Computed values

one Mg atom on free-standing pristine monolayer 1H-WSe2, where it lands | r2SCAN+rVV10 (remark: this method missed its lab check) | distance from the sheet's mid-plane 4.16 Å
one Re atom on free-standing monolayer 1H-MoS2 with a vacancy of one Mo and all its six S neighbours, where it lands | r2SCAN+rVV10 (remark: this method missed its lab check) | distance from the sheet's mid-plane 0.33 Å
one Ru atom on free-standing graphene with a single C vacancy, at the transition state for passing through | r2SCAN+rVV10 | distance from the sheet's mid-plane 0.26 Å | Bader charge of Ru 0.66 e | shortest Ru-C distance 1.77 Å | deformation energy of the sheet 2.53 eV
one Sc atom on a free-standing 1H-NbS2 monolayer with a top-bottom S vacancy pair at the closest possible separation, at the energy maximum along the penetration reaction coordinate | rev-vdW-DF2 | distance from the sheet's mid-plane 0.84 Å | Bader charge of Sc 1.61 e | Hirshfeld moment of Sc 0.00 μB | net spin moment 0 μB | shortest Sc-S distance 2.41 Å | shortest Sc-Nb distance 3.02 Å